Computed values

formula & space group & system & theory & remark & result \\
\hline
the gas-phase dissociative electron attachment e⁻ + BCl(NEt2) → BCl⁻ + NEt2 & - & - & PBE0-D3(BJ)//ωB97X-D3(BJ) & not checked against measurements & E$_{th}$ (thermochemical, 0 K) 3.73 eV \\
lead-doped silicon (Fd-3m) with a substitutional dopant concentration of 7.7×10²⁰ cm⁻³ (1.56 at.%) & - & neutral dopants in a periodic supercell, undoped r2SCAN lattice parameters, without SOC & TASK on r²SCAN geometries & the same calculation in HSE06 missed its lab check & theoretical ΔE$_g$ on doping (host-like band edges) -0.082 eV \\
amorphous TiO$_2$ with 4.1 OH per 100 Å² of surface & - & reaction Ru(tmm)(CO)3 → Ru(tmm)(CO)2* + CO (Ru(tmm)(CO)3 = tricarbonyl(trimethylenemethane)ruthenium) at a full inhibitor layer of ethanol (bound by EtOH + OH* → C2H5O* + H2O; 4.1 per nm²), less one molecule per cell,, simulation cell cross-section 1.46 nm² & r²SCAN+rVV10 & an unconfirmed saddle; one patch of a glass that a learned potential made & Bader charge on the reacting O atom in the transition state -1.10 e; Bader charge on the reacting Ru atom in the transition state 0.86 e; Bader charge on the reacting C atom in the transition state 1.21 e \\
epitaxial Al strained to the in-plane lattice of Ir(100) & - & - & rev-vdW-DF2 & the same calculation in r2SCAN+rVV10 missed its lab check on wetting & layer 1 addition energy per atom, relative to the equilibrium bulk metal (negative: wets) -1.38 eV; energy cost per atom of growing monolayer 2 from strain-free bulk metal -0.23 eV; energy cost per atom of growing monolayer 3 from strain-free bulk metal -0.01 eV; areal energy cost of depositing the first monolayer from the bulk metal (negative if favorable) -2.97 J/m²; binding energy per atom of the first monolayer relative to free atoms (positive = bound) 4.73 eV; energy per atom for the first ML to go subsurface, under the outermost substrate layer -0.13 eV \\
one In-for-Si substitution 1.5 Å deep in CoSi$_2$(111) with Si termination & - & - & rev-vdW-DF2 & this method missed its lab check on pure metals; the thin clean slab is slightly more stable with its upper planes slid; metastable, as the impurity lies lower away from the site & ΔE for host + InH$_3$(g) → host with In in place of one Si + 3/2 H$_2$(g) + Si(s) 0.01 eV; ΔE$_{seg}$ (this site minus the equivalent site at 6.1 Å depth) 0.15 eV \\
cyclo[C(CHC)CCCHCHCH]* → CCHCHCHC(C)CHC* on Ru(10-11) & - & - & RPBE//rev-vdW-DF2 & the barrier may be far too high, as the path may not begin at the reactant's lowest pose & reaction barrier measured from the adsorbed reactant 0.73 eV \\
lutetium rhodium germanide (Lu$_4$Rh$_7$Ge$_6$) & Im-3m, no. 229 & at the r2SCAN equilibrium geometry & HSE06 & - & ρλ at constant λ 24.6 ×10⁻¹⁶ Ω m² \\
Si(111), with one H on each top Si atom & - & etch step (*Si)SiH2(OH) → *Si(OH) + SiH2(g) (SiH2 leaving), 1.15 nm² cell & RPBE//r²SCAN+rVV10 & r2SCAN+rVV10 missed its lab check on desorption; a structure isn't fully relaxed & energy change of reaction through to fully separated products 2.50 eV \\